quartz (SiO2) [No. 154], substitutional nitrogen impurity at the oxygen site adjacent to a substitutional hafnium impurity at the silicon site, charge +1, spin 1, about C1 symmetry, nucleus: Si with 3 O at 1.59 to 1.60 Å and 1 N at 1.81 Å, 1.81 Å from the atom with the most spin
functional: DD-PBE0 on HSE06 geometries
remark: the isotropic part lacks core polarization
isotropic ²⁹Si hyperfine coupling a: 31.3 MHz
axial ²⁹Si hyperfine coupling b (A∥ = a + 2b): -0.85 MHz